DFT results

Ga$_{2}$Se$_{3}$ monolayer in the α-In$_{2}$Se$_{3}$ structural family, at -2% biaxial strain, in a form with sixfold metals and the middle anion centred (AbCaB), on the polar form's lattice by LDA (remark: not checked against measurements; the gap closes away from the polar form, so it's sensitive to the k-mesh) => ΔE$_{tot}$ w.r.t. the polar polymorph 238.51 meV per 5-atom cell
In$_{2}$S$_{3}$ monolayer in the α-In$_{2}$Se$_{3}$ structural family, in a form with sixfold metals and the middle anion moved along a lattice vector, on the polar form's lattice by r²SCAN+rVV10 (remark: not checked against measurements) => ΔE$_{tot}$ w.r.t. the polar polymorph -25.47 meV per 5-atom cell
In$_{2}$Se$_{3}$ monolayer (α-In$_{2}$Se$_{3}$ type), at -4% biaxial strain, in a form with sixfold metals and the middle anion moved along a lattice vector, on the polar form's lattice by r²SCAN+rVV10 (remark: not checked against measurements) => ΔE$_{tot}$ w.r.t. the polar polymorph -91.78 meV per 5-atom cell
Ga$_{2}$S$_{3}$ monolayer in the α-In$_{2}$Se$_{3}$ structural family, at -4% biaxial strain, in a form that is polar, but stacked as AbBaC, on the polar form's lattice by r²SCAN+rVV10 (remark: not checked against measurements) => ΔE$_{tot}$ w.r.t. the polar polymorph 11.73 meV per 5-atom cell